Simulation summary

dimer-reconstructed Si(100)-(2×1) surface with each dimer atom capped by one F, etch step (*Si)2(*SiF)Si• + ClF3(g) → (*Si)2(*SiF)SiF + ClF2(g) (the dangling bond taking F from ClF3), in-plane supercell area: 1.18 nm2
functional: HSE06-D3(BJ)//r2SCAN+rVV10
remark: this method missed its lab check on barriers; a structure isn't fully relaxed; no saddle was found; other bonds change too; semilocal DFT tends to lower or remove radicals' barriers
overall barrier height with desorption, max(Ej − Ei) for state j after state i: 2.25 eV